DFT results

Task: estimate the learned potential, on a structure that it relaxed and DFT didn't result for the (10-1) surface of Y3BiTe2 (C2/m).
Answer: ML-potential ΔE$_{ads}$(OH) on the ML-relaxed, not DFT-relaxed, structure -1.65 eV

Task: estimate the learned potential, on a structure that it relaxed and DFT didn't result for the (101) surface plane of intermetallic Ti$_{2}$TaPt$_{5}$ (Ibam, No. 72) (slab: large).
Answer: ML-potential ΔE$_{ads}$(OH) on the ML-relaxed, not DFT-relaxed, structure -1.833 eV

Task: estimate the learned potential, on a structure that it relaxed and DFT didn't result for the (210) surface of CaGd2BeO5 (Pna21) (slab: large).
Answer: ML-potential ΔE$_{ads}$(OH) on the ML-relaxed, not DFT-relaxed, structure -0.45 eV